Crystal	System	Method	Remark	Lower limit of log10 of the uptake rate on TiN(100) over that on SiO2 at 150 °C	Upper limit of log10 of the uptake rate on TiN(100) over that on SiO2 at 150 °C
bare TiN(100) versus amorphous SiO2 with 4.1 OH per nm²	initial uptake of tricarbonyl(trimethylenemethane)ruthenium after the inhibitor acetic acid (100 Pa; a layer with a one-molecule gap in each cell wherever it stays), precursor at 10 Pa	transition-state theory on optB88-vdW//r2SCAN+rVV10 (no better than guessing on published processes)	r2SCAN+rVV10 missed its lab check on sticking probabilities; first steps on ideal surfaces, not a film's selectivity; one patch of a glass that a learned potential made; the limits are for a further step that takes 1 s or no time; the reference surface relaxed to a lower form; the slab has a lower form; this approach missed its lab check on selectivity; uptake on TiN(100) is rough	-3.2	11.7